r2SCAN+rVV10 gives Mn_2 on Ru(0001) with 1 ML of H in fcc hollows (remark: this method missed its lab check; reactions weren't searched for, so a lower one may exist) an energy of the surface-bond-breaking configuration relative to the lowest-energy intact configuration of -0.86 eV.
r2SCAN ΔSCF on HSE06+D3(BJ) geometries gives a W atom (bonded to 5 Se at 2.49 to 2.54 Å and 1 W at 3.09 Å; 2.5 Å from the defect's centre; 3.1 Å into the monolayer WSe2 from the other interface) at a Se vacancy (charge -1; spin moment 1 μB; 1.6 Å into the monolayer WSe2 from the interface) in a stack of amorphous HfO2 on monolayer WSe2 (remark: atoms' shifts narrowly missed their lab check; one small model of the interface; the mean of any spin-split line) a W 4f BE shift with respect to the mean line of pristine 1L WSe2 of -0.62 eV.